Calculated properties

bare (110)-oriented surface of rutile-structured TiO$_{2}$, surface Ti atom (bonded to 5 O, and to O of the adsorbate; 1.3 Å below the adsorbate-free surface's top heavy atom) beside reacted MoO2Cl2 (split into ClMoO2 (on O and Ti) and Cl (on Ti)), coverage 0.87 per nm² by r2SCAN on r2SCAN+rVV10 geometries (remark: other products may be lower) -> Bader charge on Ti in the ground state 2.34 e, atoms-in-molecules (AIM) charge on Ti with the core vacancy present and its charge counted 2.12 e